First-principles data

1. clean Si0.5Ge0.5(100)-p(2×2) with buckled dimers, reaction GeH4 → GeH3* + H*, 1.22 nm² surface unit cell: rev-vdW-DF2//r2SCAN+rVV10 (remark: r2SCAN+rVV10 missed its lab check on barriers; a lower path may exist; one random arrangement of the alloy) activation energy from the adsorbed state 0.39 eV, apparent activation energy relative to the separated reactants 0.02 eV
2. a-Al2O3 with a surface OH coverage of 7.2 per nm², reaction [C5H7O2]* + Mo(PhEt)2 → [C5H7O2]Mo(PhEt)* + PhEt (Mo(PhEt)2 = bis(ethylbenzene)molybdenum) at a full inhibitor layer of acetylacetone (enol) (bound by Hacac + OH* → C5H7O2* + H2O; 3.6 per nm²), 1.11 nm² surface unit cell: rev-vdW-DF2//r2SCAN+rVV10 (remark: not checked against measurements; crowded by its periodic images; from a constrained structure, not a true saddle; one patch of a glass that a learned potential made; the slab has a lower form; the top may be a constrained point on the way into the layer; the true top may be higher) activation energy from the adsorbed state 2.52 eV
3. H/Si(100)-(2×1) at one H per dimer atom, reaction Si-H* + BuSH → Si-SBu* + H2 (BuSH = butanethiol), 1.18 nm² surface unit cell: rev-vdW-DF2//r2SCAN+rVV10 (remark: r2SCAN+rVV10 missed its lab check on barriers) activation energy from the adsorbed state 1.57 eV, apparent activation energy relative to the separated reactants 1.19 eV
4. a-HfO2 with a surface OH coverage of 6.7 per nm², reaction CH3O3S* + H* → MeSO3H at a full inhibitor layer of methanesulfonic acid (bound by MeSO3H + OH* → CH3SO3* + H2O; 4.2 per nm²), 1.19 nm² surface unit cell: rev-vdW-DF2//r2SCAN+rVV10 (remark: r2SCAN+rVV10 missed its lab check on layers' densities and losses; a higher saddle may lie on the way; one patch of a glass that a learned potential made) kinetic barrier 1.15 eV
5. bare Ru(0001) slab, reaction BuNH2 → C4H10N* + H* (by C-H scission; BuNH2 = butylamine), 1.01 nm² surface unit cell: rev-vdW-DF2//r2SCAN+rVV10 (remark: r2SCAN+rVV10 missed its lab check on barriers) activation energy from the adsorbed state 0.60 eV, apparent activation energy relative to the separated reactants -1.01 eV
6. amorphous SiO2 slab with 4.1 Si-bound CH3 groups per nm² of surface, etch step (*O)3Si(CH3) + HF(g) + HF(g) → (*O)2SiF(CH3) + *OH + HF(g) (HF breaking the Si-O back bond, with a second HF as the proton's relay), reacting Si initially has nearest neighbors O at 1.62, 1.64 and 1.67 Å and C at 1.85 Å and loses its bond to the one at 1.62 Å, 1.45 nm² cell: rev-vdW-DF2//r2SCAN+rVV10 (remark: r2SCAN+rVV10 missed its lab check on barriers; may include the release of crowding strain; one patch of a glass that a learned potential made; one site of one small amorphous model) activation barrier relative to the adsorbed reactants 0.72 eV, E_TS (relative to separated reactants) -0.16 eV, backward activation energy E_a,b (adsorbed products as reference) 0.34 eV
7. GaN (10-10) surface, otherwise clean, reaction Ga(CH3)2* + H* → GaCH3* + CH4(g) (elimination from an adsorbed fragment; the group's CH3 leaves with the other site's H) at two bonded surface atoms (Ga-H and N-Ga(CH3)2), surface cell area 1.32 nm²: RPBE//r2SCAN+rVV10 (remark: not checked against measurements) activation energy barrier (E_a) 2.06 eV, energy barrier of the reverse surface reaction, from adsorbed products 1.74 eV
8. amorphous Zn2SiO4, reaction Si-O + HF → Si-F + H-O of one molecule with one Si-O bond, at one 1.64 Å bond picked for a low transition state, with the attacked Si bonded to 4 O, and the leaving O to 1 Si and 2 Zn at angles of 108° and 125° to the bond: r2SCAN on r2SCAN+rVV10 geometries (remark: barely checked against measurements; a learned potential made the glass; other bonds change too; probably about 0.2 eV too low, to judge by coupled cluster on molecules; the search is unsure in glasses with a metal; the molecule is no longer intact at the start; a higher saddle may lie on the way) reaction barrier measured from the molecule's most stable state beside the bond 0.60 eV
9. amorphous Ta2O5 with 4.7 OH per nm², carrying the product of O-H* + Ru(dmbd)(CO)3 → O-Ru(CO)3(dmbd·H)*, reaction Ru(CO)3(dmbd·H)* + H2 → RuH(CO)3(dmbd·H)* + H* (with that H on an atom that held the fragment), 1.27 nm² surface unit cell: ωB97M-V//r2SCAN+rVV10 (remark: not checked against measurements; one patch of a glass that a learned potential made; the precursor's own reaction is doubtful; the saddle may be that of another motion; the slab has a lower form) activation energy from the adsorbed state 0.87 eV, apparent activation energy relative to the separated reactants 0.74 eV
10. β-Si3N4(0001) with 6.0 NH2 and 6.0 NH per nm², etch step (*N)2(*NH)SiH + HF(g) + H2O(g) → (*N)2SiHF···*NH2 + H2O(g) (HF adding across the Si-N back bond (to *NH), with H2O as the proton's relay), 1.50 nm² cell: HSE06-D3(BJ)//r2SCAN+rVV10 with a ωB97M-V cluster correction (remark: r2SCAN+rVV10 missed its lab check on barriers) activation barrier relative to the adsorbed reactants 1.01 eV, E_TS (relative to separated reactants) -0.05 eV, backward activation energy E_a,b (adsorbed products as reference) 0.56 eV, effective activation energy E_a,eff (largest rise from any state to any subsequent state, desorption included) 1.05 eV
11. bare NiSi(010), in the setting Pnma, whose b is the shortest axis, reaction BuSH → SBu* + H* (by S-H scission; BuSH = butanethiol), 1.13 nm² cell: optB88-vdW//r2SCAN+rVV10 (remark: r2SCAN+rVV10 missed its lab check on barriers; the slab has a lower form) activation energy from the adsorbed state 0.03 eV, apparent activation energy relative to the separated reactants -1.18 eV
12. bare Cu(111) slab, reaction Mo(MeCp)(CO)2(NO) → Mo(MeCp)(CO)(NO)* + CO* (Mo(MeCp)(CO)2(NO) = dicarbonyl(methylcyclopentadienyl)(nitrosyl)molybdenum), 0.88 nm² surface unit cell: RPBE//r2SCAN+rVV10 (remark: r2SCAN+rVV10 missed its lab check on barriers; a lower path may exist; the saddle may be that of another motion) activation energy from the adsorbed state 0.11 eV, apparent activation energy relative to the separated reactants 1.30 eV